Simulation summary

Al$_{3}$O$_{8}$ScZn$_{2}$ in No. 166 | DFT (LDA) | calculated bandgap 3.71 eV
SSbV$_{2}$ in No. 160 | HSE12s+SOC | calculated bandgap 0.00 eV